Calculated properties

1. h-boron nitride (P6<sub>3</sub>/mmc, hexagonal), at 0.5 gigapascals: rev-vdW-DF2 electron effective mass 0.50 electron masses
2. beta-tridymite silica, -2.4% (0001) biaxial strain: DFT-PBEsol electron effective mass 0.60 electron masses; vs experiment: SiO2 (amorphous): electron mass = 0.5 m_e (film, tunnelling effective mass, thermally grown thin oxide, Fowler-Nordheim tunnelling)
3. GaAl2BN4 (Cm): DFT-PBE electron effective mass 0.33 electron masses
4. Ba<sub>2</sub>ZrTiO<sub>6</sub> (P4/mmm, tetragonal), +1% strain applied along the [001] axis: DFT-r2SCAN (remark: doubtful) electron effective mass 0.75 electron masses
5. MgHgZn<sub>6</sub>S<sub>8</sub> (P3m1, trigonal): PBE+D3(BJ) electron effective mass 0.19 electron masses
6. Pb<sub>2</sub>STe (Pm, monoclinic): DFT-PBE electron effective mass 0.71 electron masses
7. WSeTe, 2D sheet: DFT-r2SCAN electron effective mass 0.35 electron masses
8. GaAl<sub>4</sub>P<sub>5</sub> (Imm2, orthorhombic), -1% strain applied along the [010] axis: PBE+D3(BJ) (remark: doubtful) electron effective mass 0.33 electron masses
9. SnSi<sub>2</sub>O<sub>6</sub> (C2, monoclinic), -1% strain applied along the [001] axis: DFT-PBEsol electron effective mass 0.56 electron masses
10. Cd<sub>3</sub>HgZn<sub>2</sub>Te<sub>6</sub> (P3m1, trigonal), at 4.5 gigapascals: DFT-PBE electron effective mass 0.06 electron masses
11. Zn<sub>8</sub>S<sub>2</sub>Se<sub>3</sub>Te<sub>3</sub> (Pm, monoclinic), -1.5% (001) biaxial strain: DFT-PBE electron effective mass 0.10 electron masses
12. Li5SbO (F-43m): DFT-r2SCAN electron effective mass 0.19 electron masses